First-principles data

r²SCAN+rVV10 run on Cs4Sn3Br10 in I4/mmm, no. 139 finished: mean Bader basin volume (Cs) = 42.4 Å³, mean Bader basin volume (Sn) = 21.8 Å³, mean Bader basin volume (Br) = 42.2 Å³